DFT results

| Compound | Symmetry | System | Theory | Result |
|---|---|---|---|---|
| zinc-blende ZnS | - | - | GGA-PBEsol | maximum phonon frequency at Γ (simulation cell) 342.1 cm-1 |
| SnPbPt2S3Se5 | - | sheet | PET-OMat-S (machine-learned potential) | maximum phonon frequency at Γ (simulation cell) 304.0 cm-1; alloy formation energy referenced to the corresponding Sn2Pt2S3Se5 and Pb2Pt2S3Se5 sheets 0.668 meV/atom |
| luzonite-type InGa3P4 | P-43m | - | DFT-LDA | maximum phonon frequency at Γ (simulation cell) 363.9 cm-1; excess enthalpy over a mechanical mixture of F-43m InP and F-43m GaP 16.28 meV/atom |
| Mg2TeSe | P-4m2 | - | GGA-PBE | maximum phonon frequency at Γ (simulation cell) 295.5 cm-1; excess enthalpy over a mechanical mixture of F-43m MgTe and F-43m MgSe 19.06 meV/atom |